Computed values

awaruite (Ni3Fe), (111) surface, 10.2 Å thin film by DFT (PBE) => workfunction 5.05 eV
2H-TaS2, atomically thin sheet, 2-layer slab by WC => N(E) within ~0.2 eV of EF 0.740 states/eV per atom
Ag by DFT (LDA) => N(E) within ~0.4 eV of EF 0.270 states/eV per atom
monoclinic GaAlO3(100) slab, 17.5 Å thin film by rSCAN => valence band maximum below the vacuum level 7.26 eV
rutile-type ZrO2(001) slab in P4_2/mnm, 4.8 Å thin film by DFT (r2SCAN) => valence band maximum below the vacuum level 4.87 eV
Al5Ga3Te3Se3S2 in Pm by PET-OMAD-S+D3(BJ) (machine-learned potential) => V/N 24.3 Å3/atom
Sc5In2N7 in C2/m, neutral Sc-site vacancy (site 2 of 3), 42-atom supercell, elemental reference states by DFT (PBE) => E_form 8.80 eV
Au5Ag(100) slab in C2/m, 7.2 Å thin film by MACE-MPA-0 (machine-learned potential) => surface energy γ 0.62 J/m^2
BaSrZrTiO6 in F-43m, neutral O-site vacancy, 30-atom simulation cell by DFT (PBEsol) => average nearest-neighbor outward relaxation at the defect site 0.100 Å, maximum displacement of a host atom from its unrelaxed position 0.112 Å
NbW(010) slab in Cmmm, 9.1 Å thin film by DFT (PBE) => theoretical VBM–CBM gap 0.00 eV
trigonal Te(0001) slab, 4.0 Å thin film by DFT (PBEsol) => extent of the slab's atomic coordinates along the surface normal 1.572 Å
NiAg(110) slab in Pm-3m, 4.2 Å thin film by MACE-MPA-0 (machine-learned potential) => surface energy γ 0.90 J/m^2
MnFeCoNi in Pmm2 by MEAM (force field) => lowest optical phonon frequency at Γ (imaginary shown as negative) 120.9 1/cm
YSc2InN4 in I-4m2, neutral In-site vacancy, 32-atom simulation cell by DFT (PBEsol) (remark: doubtful) => net spin magnetization integrated over the cell 0.365 Bohr magnetons, largest local magnetic moment (spin contribution) 0.071 Bohr magnetons
Nb2CN(100) slab in Imm2, 9.0 Å thin film by DFT (PBE) => N(E) within ~0.2 eV of EF 0.628 states/eV per atom
FeNiCu in P3m1, (11-20) surface, 5.0 Å film by SevenNet-l3i5 (machine-learned potential) => surface energy γ 1.67 J/m^2